{"formula": "the gas-phase dissociative ionization e⁻ + IrCp(CO)(CNMe) → IrCp(CNMe) + CO⁺ + 2 e⁻", "case": "CNMe: methyl isocyanide", "xc": "ωB97M-V//ωB97X-D3(BJ)", "remark": "not checked against measurements; a ground state's spin is unsure", "thermochemical threshold at 0 K [eV]": 17.04}
{"formula": "gas-phase reaction ZnCl(OSiH3) → ZnCl + OSiH3", "xc": "a collision-limit estimate on PBE0-D3(BJ)", "remark": "not checked against measurements", "log10 of the upper-bound first-order rate constant (s⁻¹) in the high-pressure limit at 200 °C": -26.9, "log10 of the upper-bound first-order rate constant (s⁻¹) in the high-pressure limit at 300 °C": -19.1, "log10 of the upper-bound first-order rate constant (s⁻¹) in the high-pressure limit at 400 °C": -13.6}
{"formula": "gas-phase dissociation BH2(iPr) → BH2 + iPr", "xc": "r2SCAN-D4//ωB97X-D3(BJ)", "remark": "not checked against measurements", "bond cleavage energy at 0 K [eV]": 3.82}
{"formula": "first transition state in the aqueous cleavage of the In-O bond of In(OH)2(H2O)-OGa(OH)2(H2O) (a cluster model of an oxide of In, Ga, Zn or Sn, such as IGZO or ITO) by HF with H3O⁺", "case": "3 further explicit waters, etchant at 1 mol/L, its parts already together, a path on which the metal first binds the new group; at this point: In-F forms", "xc": "ωB97M-V/SMD//B3LYP-D4", "In-O Wiberg bond order (bond to the leaving group)": 0.34, "IAO-derived charge of the indium center [e]": 1.65, "charge of the departing O atom in the intrinsic atomic orbital basis [e]": -0.85, "In-F Wiberg bond order (forming bond)": 0.17}
{"formula": "InGaZnO4 quenched into the amorphous state at 3 K ps⁻¹", "case": "O atom (bonded to 2 In and 1 Ga; 2.67 Å from the defect) at interstitial H (charge -1; as a hydroxyl; nearest metals Zn at 2.3 Å, Ga at 2.3 Å, In at 2.5 Å, Ga at 2.8 Å and In at 2.8 Å)", "xc": "HSE06 on r2SCAN geometries", "remark": "such values missed their lab check; a learned potential made the glass; it may ionize in a larger cell; metals trap two of the electrons, and in HSE06 such forms are almost never as stable as charge +1", "¹⁷O quadrupolar coupling constant C_Q [MHz]": 5.24}
{"formula": "bare InP(110) surface", "case": "O atom (in ClMoO2; bonded to Mo, and to In of the surface; one of 2 alike) of the adsorbed product of the step MoO2Cl2 → MoO2Cl* + Cl*, adsorbate coverage of 0.68 per nm²", "xc": "r2SCAN ΔSCF on r2SCAN+rVV10 geometries", "remark": "not checked against measurements; the product may have lower forms", "initial-state part of BE(O 1s) − BE(1s of Mo-bonded O in MoO2Cl2 gas) [eV]": 0.08}
{"formula": "electron-impact ion-pair formation from gas-phase MnI(CO)4 giving Mn(CO)4⁺ and I⁻", "xc": "PBE0-D3(BJ)//ωB97X-D3(BJ)", "remark": "not checked against measurements; a ground state's spin is unsure", "thermochemical threshold at 0 K [eV]": 6.82}
{"formula": "zincblende SiC", "case": "Na atom occupying a Si lattice site (NaSi), neutral defect with 3 unpaired electrons", "xc": "PBEsol", "remark": "from a small supercell, whose images affect the defect strongly", "interatomic separation r(Na-C) for the 4 C atoms closest to Na [Å]": 2.20, "spring constant along the Na–C axis for each of the 4 nearest C atoms [eV/Å²]": 5.2}
{"formula": "third transition state in the aqueous cleavage of the Ge-Ge bond of GeH2F-GeH3 (a cluster model of germanium) by water", "case": "3 further explicit waters, in pure water, associative path; at this point: H transfer", "xc": "B3LYP-D4/C-PCM", "interatomic distance r(Ge-Ge) for the bond to the departing group [Å]": 4.659, "magnitude of the imaginary vibrational frequency [cm-1]": 769}
{"formula": "perovskite GdScO3", "case": "(001) film at -2% biaxial strain, space group P21/m", "xc": "PBEsol", "remark": "not checked against measurements", "lowest non-acoustic phonon frequency at the gamma point (20-atom cell, LO-TO splitting omitted) [cm-1]": 76, "ω_max(Γ) (optical modes, 20-atom cell, no LO-TO splitting) [cm-1]": 683}
{"formula": "near-interface Si_C in SiO2/4H-SiC (polar faces)", "case": "C-terminated (000-1) 4H-SiC/SiO2 interface 2, site 3.0 Å from it on the 4H-SiC side, bonded to 4 Si", "xc": "HSE06", "remark": "one site in one model", "total spin magnetisation in charge state +1 [Bohr magnetons]": 1, "shortest bond length of the Si atom, to C, charge state +1 [Å]": 1.837, "IAO-based partial atomic charge on Si at total charge +1 [e]": 0.90, "highest Hirshfeld atomic spin density, on Si, q = +1 [Bohr magnetons]": 0.22}
{"formula": "reaction Ir(CH2CHCHCH2)Cp(g) + 9 NH3(g) → Ir(s) + 9 HCN(g) + 29/2 H2(g)", "xc": "ωB97M(2) with measured sublimation enthalpies", "remark": "the same calculation in ωB97M-V missed its lab check", "enthalpy of reaction at 298 K [eV]": 14.97}
{"formula": "MoF6 adsorbed on the Mo-precovered (19.4 nm⁻²), Si-terminated (112) surface of tetragonal MoSi2", "case": "surface cell area 1.24 nm²", "xc": "rev-vdW-DF2", "remark": "the surface itself rearranges; the layer rearranges into a lower form than its reference; an adsorbed state may be short-lived", "q_Bader(ads) [e]": -1.89, "Δφ on adsorption [eV]": 1.32, "ω_max of the adsorbate (harmonic) [cm-1]": 607}
{"formula": "zirconium lead silicide (Zr5Pb3Si)", "sg": "P6_3/mcm", "case": "r2SCAN-relaxed structure", "xc": "LAK", "ρ₀λ product along a (constant mean free path approximation) [×10⁻¹⁶ Ω m²]": 29.5, "(ρ₀λ)_c, constant mean free path [×10⁻¹⁶ Ω m²]": 16.0, "ρλ product (constant mean free path, from the direction-averaged conductivity) [×10⁻¹⁶ Ω m²]": 23.1}
{"formula": "SiICH2CHCH2 adsorbed on Co/Si-terminated CoSi(100)", "xc": "rev-vdW-DF2", "adsorbate C–Si bond length [Å]": 1.93, "adsorbate Si–I bond length [Å]": 2.79}
{"formula": "amorphous In-Ga-Zn oxide (In:Ga:Zn = 2:1:2)", "case": "In atom (neighbours O at 2.15, 2.15, 2.15, 2.16 and 2.17 Å; nearest metal Zn at 2.94 Å; 4.52 Å from the defect) at an O vacancy holding one H (charge 0; as H on metal; the missing O was bonded to 2 In and 1 Zn; nearest metals Zn at 1.8 Å, In at 2.1 Å, In at 2.4 Å, Zn at 2.9 Å and Ga at 3.6 Å)", "xc": "LAK on r2SCAN geometries", "remark": "a learned potential made the glass; this form is never the stable one in HSE06", "s-orbital spin population in the atom's PAW sphere [electrons]": 0.001, "p-orbital spin population in the atom's PAW sphere [electrons]": 0.000, "d-orbital spin population in the atom's PAW sphere [electrons]": 0.001}
{"formula": "entrance-channel complex for gas-phase formation of Nb(SiH2Cl)(CH3)3Cl from Nb(CH3)3Cl2 and SiH2 by insertion", "case": "spin-zero state", "xc": "ωB97X-D3(BJ)", "Nb-Cl internuclear distance for the bond broken in going from reactants to products [Å]": 2.53, "Mayer bond order (MBO) of the Nb–Cl bond cleaved during the reaction": 0.62, "Nb–Si distance (bond formed in the reaction) [Å]": 3.16, "Mayer bond order of the Nb–Si bond formed in the reaction": 0.29, "Si–Cl distance (bond formed in the reaction) [Å]": 2.26, "Mayer bond order of the Si–Cl bond formed in the reaction": 0.69}
{"formula": "amorphous HfO2 surface with an OH density of 6.7 nm⁻²", "case": "tetrakis(dimethylamido)hafnium adsorbed on a full inhibitor layer of hexanethiol (bound by HexSH + OH* → C6H13S* + H2O; 4.2 per nm²), less one molecule per cell,, 1.19 nm² supercell", "xc": "HSE06-D3(BJ)//r2SCAN+rVV10", "remark": "not checked against measurements; one patch of a glass that a learned potential made; the reference layer relaxed to a lower form", "molecular adsorption energy (negative if bound) [eV]": -0.80}
{"formula": "MeCHO adsorbed on bare θ-TaN(0001), ending in Ta", "case": "not dissociated, surface concentration 1.12E14 cm-2", "xc": "vdW-DF2", "remark": "the surface is metastable, as it has a lower form", "shortest O-Ta bond length between adsorbate and surface [Å]": 2.15}
{"formula": "AlSb", "sg": "F-43m", "case": "vacancy on Sb's site, charge +3, no free-carrier scattering, 1e20 defects/cm³", "xc": "r2SCAN + T-matrix and Boltzmann transport", "remark": "this method missed its lab check on dopants that give free carriers; the defect's scattering is probably a little low; a lower structure may have been missed; this charge state may not be the stable one", "lattice thermal conductivity reduction at 300 K [%]": 79, "300 K thermal resistivity rise due to defects [m K/kW]": 62}
{"formula": "wurtzite Al0.75Sc0.25N with La on 4.17% of the cation sites", "case": "stress-free, one quasi-random Al34Sc12La2N48 cell, single domain", "xc": "HSE06", "remark": "not checked against measurements", "elastic stiffness C11 [GPa]": 305, "elastic stiffness C12 [GPa]": 141, "elastic stiffness C13 [GPa]": 124, "elastic stiffness C33 [GPa]": 249, "elastic stiffness C44 [GPa]": 95}
{"formula": "alpha-Al2O3", "sg": "R-3c", "case": "Ta at an interstitial site (Ta_i), charge +3, atom: O with 2 Al at 1.80 to 1.82 Å and 1 Ta at 1.90 Å, 1.9 Å from the defect", "xc": "PBEsol ΔSCF on r2SCAN geometries", "remark": "such values missed their lab check", "ΔEB(O 1s) relative to the perfect crystal [eV]": 0.91}
{"formula": "RhF2⁻ formation from gaseous RhF2(NH2) by electron-induced dipolar dissociation with loss of NH2⁺", "xc": "ωB97M-V//ωB97X-D3(BJ)", "remark": "not checked against measurements; a ground state's spin is unsure", "thermochemical threshold at 0 K [eV]": 10.39}
{"formula": "RuAl intermetallic", "sg": "Pm-3m", "case": "freestanding [111]-oriented nanowire, 1.33 nm in diameter,, 54 atoms/cell, cell formula Al27Ru27", "xc": "r2SCAN", "fraction of bulk bonds broken in the ideal cut (bond cutoff 3.1 Å) [%]": 19, "fraction of undercoordinated atoms in the ideal bulk-cut structure [%]": 56}
{"formula": "one Zr atom on free-standing pristine monolayer 1H-MoSe2", "xc": "rev-vdW-DF2 on r2SCAN+rVV10 geometries", "remark": "not checked against measurements; a trap on the path costs more to leave; assumes that the spin changes freely", "cross-layer diffusion barrier starting at the landing site [eV]": 0.23}
{"formula": "Si0.5Ge0.5(100), with OH on each dimer's Si and H on its Ge, on alternate sides of the row, after replacing 1.6 OH per nm² by Cl", "case": "reaction OH(surface) + HCl(g) → Cl(surface) + H2O(g), 1.23 nm² surface cell", "xc": "r2SCAN+rVV10", "remark": "this method missed its lab check on metals; one random arrangement of the alloy", "avg. reaction energy, zero to current coverage [eV]": -0.23, "average ΔE of reaction over the coverage range from 0.8 per nm² to the present coverage [eV]": -0.23}
{"formula": "the reaction CH2CCH2* → CH2CCH* + H* on Al-terminated θ-CuAl2(001)", "xc": "harmonic transition-state theory on rev-vdW-DF2", "remark": "this method missed its lab check on barriers; the surface itself rearranges", "log10 of the forward rate constant in s⁻¹ at 200 °C": 0.4, "log10 of the forward rate constant in s⁻¹ at 300 °C": 2.6, "log10 of the forward rate constant in s⁻¹ at 400 °C": 4.2, "common logarithm of the rate constant of the back reaction in s⁻¹ per site, at 300 °C and unit coverages": 3.8, "log10 γ at 300 °C, γ = reaction probability per gas-surface collision": 0.0}
{"formula": "amorphous SiO2 with 4.1 OH per nm²", "case": "reaction O-H* + AlMe2(OiPr) → O-AlMe2* + iPrOH (AlMe2(OiPr) = isopropoxodimethylaluminium) at a full inhibitor layer of acetic acid (bound by AcOH + OH* → C2H3O2* + H2O; 3.4 per nm²), less one molecule per cell,, 1.45 nm² cell, gas at 10 Pa", "xc": "transition-state theory on HSE06-D3(BJ)//r2SCAN+rVV10", "remark": "not checked against measurements; one patch of a glass that a learned potential made; the slab has a lower form; with estimated vibrations", "lg(r_net / s⁻¹) per site, competing pathways excluded, T = 150 °C": 4.4, "lg(r_net / s⁻¹) per site, competing pathways excluded, T = 250 °C": 4.3, "lg(r_net / s⁻¹) per site, competing pathways excluded, T = 350 °C": 4.3}
{"formula": "magnesium- and silicon-codoped wurtzite AlN, with 25% and 25% of cation sites occupied, respectively", "case": "zero pressure, one Al24Mg12Si12N48 SQS, single-domain state", "xc": "LDA", "remark": "not checked against measurements", "stress-form piezoelectric constant (e33) [C m⁻²]": 1.61, "stress-form piezoelectric constant (e31) [C m⁻²]": -0.62, "stress-form piezoelectric constant (e15) [C m⁻²]": -0.34, "effective piezoelectric stress coefficient e31,f of a clamped film [C m⁻²]": -1.16}
{"formula": "the gas-phase dissociative ionization e⁻ + BF3(OMe2) → BF2(OMe2) + F⁺ + 2 e⁻", "xc": "ωB97M-V//ωB97X-D3(BJ)", "remark": "not checked against measurements", "thermochemical threshold at 0 K [eV]": 24.92}
{"formula": "BF2 adsorbed on Mo(111)", "xc": "rev-vdW-DF2", "q_Bader(ads) [e]": -0.61, "adsorbate-induced work function change, one adsorbate per 1.2 nm² [eV]": 0.12, "ω_max of the adsorbate (harmonic) [cm-1]": 988}
{"formula": "the reaction Al(N(CH3)2)(EtCp)* → Al(EtCp)* + N(CH3)2* on Al/Ir-terminated IrAl(110)", "xc": "RPBE//rev-vdW-DF2", "remark": "this method puts whole depositions too far uphill", "reaction energy relative to isolated adsorbed species, without coadsorbate interactions [eV]": 0.01}